Simulation summary

clean anatase TiO2(101) surface, ordered monolayer of the phosphonic acid C12H11O3P (R-PO(OH)2 → RPO3H* + H*, R = biphenyl-4-yl, H* on a surface anion), 3.45 × 10¹⁴ molecules/cm², 2 per cell by rev-vdW-DF2 (remark: this kind of calculation missed its lab check; such tilts were far too large) => average tilt of the tails away from the perpendicular to the surface 37 °